First-principles data

Within LDA on r2SCAN+rVV10 geometries, a free-standing (101) film of 6 cation layers cut from rutile (P42/mnm) GeO2 (2×1 cell, with 2 × (O replaced by NH) on each face per 46 Å² cell) (remark: not checked against measurements; sensitive to the arrangement of H) is found to have an unsigned vacuum potential jump ΔV_vac between opposite faces of 0.00 eV.

Within r2SCAN on r2SCAN+rVV10 geometries, a free-standing (011) film of 8 cation layers cut from monoclinic (P21/c) Hf0.5Zr0.5O2 (Hf and Zr in alternate planes, with 3 HF taken up on each face per 38 Å² cell) (remark: not checked against measurements; sensitive to the arrangement of H) is found to have an unsigned vacuum potential jump ΔV_vac between opposite faces of 0.06 eV.

Within r2SCAN on r2SCAN+rVV10 geometries, a vacuum-separated HfO2 (-101) slab containing 8 cation layers and constructed from the monoclinic structure (space group P21/c) (NH3 adsorbed on both faces, 3 per 35 Å² on each) (remark: not checked against measurements; some molecules are loosely bound and turn easily; sensitive to the arrangement of H) is found to have an unsigned vacuum potential jump ΔV_vac between opposite faces of 0.01 eV.

Within PBEsol on r2SCAN+rVV10 geometries, a cubic GaN (110) slab model (rock salt, Fm-3m, 10 cation layers, no substrate) (2×2 lateral supercell (A = 50 Å²), top and bottom surfaces each carrying 3 H2O) (remark: not checked against measurements; the film's outer layers changed phase; sensitive to the arrangement of H) is found to have an unsigned vacuum potential jump ΔV_vac between opposite faces of 0.01 eV.